Q: What does r²SCAN+rVV10 give for a ferroelectric o-phase (Pca21) HfO2 (001) layer between two grounded W (110) contacts (8 cation planes thick, bcc W strained to fit the film, abrupt single-domain model, polarization counted from cubic fluorite, with 1/2 O removed for each outermost cation at its top interface, polarized away from the top interface) (remark: not checked against measurements)?
A: The out-of-plane polarization in the film's middle as a share of the bulk's is 107 %.

Task: estimate the r²SCAN+rVV10 result for a shorted capacitor of polar (Pca21) Hf0.5Zr0.5O2 (001) on Ti-ended TiN(111) and under Ir(111) (8 cation planes thick, ordered alloy, rock-salt TiN and fcc Ir strained to fit the film, abrupt single-domain model, polarization counted from cubic fluorite, polarized away from the top interface) (remark: not checked against measurements; the top electrode is strained by up to 6.9%; the film became distorted at an interface).
Answer: out-of-plane polarization in the film's middle as a share of the bulk's 65 %